With DFT (r2SCAN), we obtain for an In atom (with a share of the trapped electrons; neighbours O at 2.08, 2.16 and 2.22 Å; nearest metal In at 2.86 Å; 2.65 Å from the defect) at interstitial H (charge -1; as a hydroxyl; nearest metals Zn at 2.4 Å, In at 2.6 Å, In at 3.0 Å, Ga at 3.2 Å and Ga at 3.2 Å) in amorphous InGaZnO4 of low density (5.24 g/cm³) (remark: not checked against measurements; a learned potential made the glass; metals trap two of the electrons, and in HSE06 such forms are almost never as stable as charge +1; includes a lasting rearrangement of the glass; without the cell's charged background, about 0.2 eV higher per unit of positive charge; with the core hole its sign may differ) an initial-state indium 1s core-electron binding energy minus its mean value in the film without defects of 0.72 eV and an initial-state In 1s core-level shift (CLS) from the same atom's binding energy in the pristine structure of 0.70 eV.